Crystal	Symmetry	System	Method	Remark	Result
CuMgInTe3	Cm, no. 8	-	an independent-particle absorption spectrum (r²SCAN+rVV10, shifted to HSE06's gap)	-	computed energy of the absorption threshold above the fundamental gap 0.12 eV; birefringence at 589 nm 0.492; index of refraction at 589 nm 3.24
BaRhIn3Sn	Pmma, no. 51	(1 0 1) surface plane	r2SCAN	-	work function Φ 3.51 eV
Ho2AlS	R-3m	-	r²SCAN+rVV10	4f moments left out	magnetic moment per atom 0.00 Bohr magnetons per atom
Zn4OS3	P-43m, no. 215	-	Boltzmann equation in the hybrid HSE06	-	off-diagonal share of the lattice thermal conductivity at 300 K in an HSE06 BTE calculation 1.67 %; κph anisotropy ratio (max/min, 300 K, HSE06-BTE) 1.00; lowest principal lattice thermal conductivity (LTC) at 300 K from an HSE06 phonon BTE calculation 21.12 W/(m·K); average phonon linewidth as a percentage of frequency at 300 K from a BTE calculation at the HSE06 level 2.39 %; direction-averaged lattice thermal conductivity κ_lat at 300 K from the HSE06 phonon BTE 21.12 W/(m·K); average lattice thermal conductivity at 300 K for a grain size of 20 nm (HSE06) 3.25 W/(m·K)
MgCdSi2As4	I-4, no. 82	-	r2SCAN	-	atomic volume 23.6 Å3/atom
VTe	P4/nmm, no. 129	-	r²SCAN+rVV10	-	magnetic moment per atom 0.00 Bohr magnetons per atom
Eu2AsI	R-3m	-	r2SCAN	-	magnetic moment per atom 3.50 Bohr magnetons per atom
SiS	Pnma, no. 62	NM calculation	r²SCAN+D4	-	formation energy from the elements -0.28 eV/atom
MgZnS2	P-4m2, no. 115	-	r²SCAN+rVV10	-	hydrostatic piezoelectric charge coefficient 0.0 pC/N; maximum shear piezoelectric coefficient 7.9 pC/N; maximum thickness-shear mode (TSM) coupling k² 3.28 %
SbTe2Se6	C2/m, no. 12	-	r²SCAN+rVV10	-	degree of current spin polarization (negative when minority-spin dominated) 0.00 %; root-mean-square Fermi speed ⟨v_F²⟩^(1/2) 3.77 10⁵ m/s; smallest principal plasma frequency 1.58 eV; ρλ product 49.4 10⁻¹⁶ Ω m²; ρλ figure of merit along the optimum axis 40.3 10⁻¹⁶ Ω m²; worst-axis ρλ product 78.9 10⁻¹⁶ Ω m²
Zr2Si	I4/mcm, no. 140	-	optB86b-vdW	-	magnetic moment per atom 0.00 Bohr magnetons per atom
CuSi2P3	Cc, no. 9	-	HSE06	-	formation energy from the elements -0.27 eV/atom